{"formula": "nitrogen incorporated in place of oxygen in a low-density amorphous InGaZnO₄ network (mass density 5.53 g/cm³)", "case": "charge 0, with N bonded to Ga at 1.88 Å, Zn at 1.89 Å, In at 2.20 Å", "xc": "DFT-r2SCAN", "remark": "a learned potential made the glass", "Bader charge of that N [e]": -1.18}
{"formula": "N on O's site in amorphous Ga2O3", "case": "charge 0, with N bonded to Ga at 1.88 Å, Ga at 1.94 Å, Ga at 1.99 Å", "xc": "DFT-r2SCAN", "remark": "a learned potential made the glass", "Bader charge of that N [e]": -1.18}